Computed values

Task: estimate the r2SCAN+rVV10 result for a slab model of the tetragonal ZrO2 (100) surface (P42/nmc, free-standing, 8 cation layers) (orientation given for a 3.6 × 3.6 × 5.2 Å bulk cell, top and bottom each with 1 × (O exchanged for 2 F) per 37 Å²) (remark: not checked against measurements; it may have no barrier to the lower form; only metastable).
Answer: bond length averaged over surface fluorine atoms attached to 1 cation 1.91 Å, average Bader charge of surface F bonded to 1 cation -0.70 e, average bond length d_avg of surface F coordinated to 2 metal atoms 2.22 Å, average Bader charge of 2-fold coordinated surface F -0.79 e, average bond length d_avg of surface O coordinated to 3 metal atoms 2.11 Å and average Bader charge of 3-fold coordinated surface O -1.30 e

Task: estimate the r2SCAN+rVV10 result for a freestanding Ga2O3 membrane with (100) faces and 6 cation layers, taken from the β polymorph (C2/m) (orientation referred to a 12.2 Å × 3.0 Å × 5.8 Å cell, 2×1 periodic cell, after adsorption of 4 HF per 35 Å² on each face) (remark: not checked against measurements).
Answer: bond length averaged over surface fluorine atoms attached to 1 cation 1.90 Å, average Bader charge of surface F bonded to 1 cation -0.76 e, average bond length d_avg of surface F coordinated to 2 metal atoms 2.04 Å, average Bader charge of 2-fold coordinated surface F -0.78 e, average Bader charge of surface FH not bonded to any cation -0.02 e and average bond length d_avg of surface O coordinated to 3 metal atoms 1.90 Å

Task: estimate the r2SCAN+rVV10 result for a free-standing (001) film of 6 cation layers cut from θ (C2/m) Al2O3 (indexed on a 11.8 × 2.9 × 5.6 Å cell, 2×1 cell, with 2 × (O replaced by 2 F) on each face per 34 Å² cell) (remark: not checked against measurements).
Answer: bond length averaged over surface fluorine atoms attached to 1 cation 1.63 Å, average Bader charge of surface F bonded to 1 cation -0.83 e, average bond length d_avg of surface F coordinated to 2 metal atoms 1.82 Å, average Bader charge of 2-fold coordinated surface F -0.87 e, average bond length d_avg of surface O coordinated to 3 metal atoms 1.79 Å and average Bader charge of 3-fold coordinated surface O -1.65 e

Q: What does r2SCAN+rVV10 give for a slab model of the tetragonal Hf0.5Zr0.5O2 (101) surface (P42/nmc, free-standing, 3 cation layers) (orientation referred to a 3.6 Å × 3.6 Å × 5.2 Å cell, cation planes alternately Hf and Zr, 4 surface O per 45 Å² on each face replaced with 2 F apiece) (remark: not checked against measurements; the film left that phase as it relaxed, and what it became depends on the search; the phase may yet survive in DFT)?
A: The mean bond length of F bound to 1 cation (at the face with the lower vacuum level) is 1.89 Å, the mean Bader charge of F bound to 1 cation (at the face with the lower vacuum level) is -0.66 e, the average metal–fluorine bond distance for F bonded to 2 cations on the side with the lower vacuum level is 2.14 Å, the average Bader charge of 2-fold cation-coordinated fluorine at the lower-vacuum-level surface is -0.74 e, the average metal–fluorine bond distance for F bonded to 3 cations on the side with the lower vacuum level is 2.21 Å and the average Bader charge of 3-fold cation-coordinated fluorine at the lower-vacuum-level surface is -0.77 e.

Q: What does r2SCAN+rVV10 give for an isolated slab with 6 metal-atom layers built from bulk ferroelectric Pca21 HfO2 in the (010) orientation (c-axis polarization, 1 HF added to each side of the slab, in-plane cell area 26 Å²) (remark: not checked against measurements)?
A: The bond length averaged over surface fluorine atoms attached to 1 cation is 1.95 Å, the average Bader charge of surface F bonded to 1 cation is -0.73 e, the average bond length d_avg of surface O coordinated to 2 metal atoms is 1.96 Å, the average Bader charge of 2-fold coordinated surface O is -1.21 e, the average bond length d_avg of surface O coordinated to 4 metal atoms is 2.19 Å and the average Bader charge of 4-fold coordinated surface O is -1.35 e.

Q: What does r2SCAN+rVV10 give for a free-standing (100) film of 6 cation layers cut from body-centred tetragonal (P42/mnm) GaN (orientation referred to a 5.5 Å × 5.5 Å × 3.2 Å cell, 2×1 periodic cell, after adsorption of 2 HF per 35 Å² on each face) (remark: not checked against measurements)?
A: The bond length averaged over surface fluorine atoms attached to 1 cation is 1.78 Å, the average Bader charge of surface F bonded to 1 cation is -0.74 e, the average bond length d_avg of surface N coordinated to 4 metal atoms is 1.94 Å, the average Bader charge of 4-fold coordinated surface N is -1.62 e, the mean metal–ligand bond length of surface NH species attached to 3 metal centres is 1.96 Å and the mean QTAIM charge of surface NH with 3 nearest-neighbour cations is -1.04 e.

Q: What does r2SCAN+rVV10 give for anatase TiO2 (001) (bulk I41/amd, free-standing slab, 6 cation layers) (2×2 cell, with 3 × (O replaced by 2 F) on each face per 57 Å² cell) (remark: not checked against measurements)?
A: The bond length averaged over surface fluorine atoms attached to 1 cation is 1.75 Å, the average Bader charge of surface F bonded to 1 cation is -0.58 e, the average bond length d_avg of surface F coordinated to 2 metal atoms is 1.96 Å, the average Bader charge of 2-fold coordinated surface F is -0.72 e, the average bond length d_avg of surface O coordinated to 2 metal atoms is 1.81 Å and the average Bader charge of 2-fold coordinated surface O is -1.07 e.

Q: What does r2SCAN+rVV10 give for a free-standing (10-10) film of 6 cation layers cut from wurtzite (P63mc) ZnO (2×1 cell, with 3 HF taken up on each face per 34 Å² cell) (remark: not checked against measurements)?
A: The bond length averaged over surface fluorine atoms attached to 1 cation is 1.95 Å, the average Bader charge of surface F bonded to 1 cation is -0.77 e, the average bond length d_avg of surface F coordinated to 2 metal atoms is 2.01 Å, the average Bader charge of 2-fold coordinated surface F is -0.77 e, the average bond length d_avg of surface F coordinated to 3 metal atoms is 2.02 Å and the average Bader charge of 3-fold coordinated surface F is -0.77 e.

Task: estimate the r2SCAN+rVV10 result for a freestanding (100)-oriented film of SnO2 in the α-PbO2 structure (Pbcn, 6 cation layers thick) (Miller indices referred to a 4.7 × 5.7 × 5.2 Å cell, 2 HF adsorbed per 30 Å² surface cell on each side) (remark: not checked against measurements).
Answer: bond length averaged over surface fluorine atoms attached to 1 cation 1.94 Å, average Bader charge of surface F bonded to 1 cation -0.74 e, average bond length d_avg of surface O coordinated to 3 metal atoms 2.06 Å, average Bader charge of 3-fold coordinated surface O -1.30 e, mean metal–ligand bond length of surface OH species attached to 2 metal centres 2.09 Å and mean QTAIM charge of surface OH with 2 nearest-neighbour cations -0.60 e

Q: What does r2SCAN+rVV10 give for a free-standing (0001) film of 3 cation layers cut from wurtzite (P63mc) AlN (2×2 cell, with 3 × (F⁻ added on the positive face and H⁺ added on the negative face) per 33 Å² cell) (remark: not checked against measurements)?
A: The mean bond length of F bound to 1 cation (at the polarization's positive face) is 1.66 Å, the mean Bader charge of F bound to 1 cation (at the polarization's positive face) is -0.86 e, the mean cation–F bond length for 2-coordinate F on the positively polarized surface is 1.91 Å, the average net atomic charge (Bader) of fluorine with 2 cation neighbors at the polarization's positive face is -0.89 e, the mean cation–N bond length for 4-coordinate N on the positively polarized surface is 1.90 Å and the average net atomic charge (Bader) of nitrogen with 4 cation neighbors at the polarization's positive face is -2.39 e.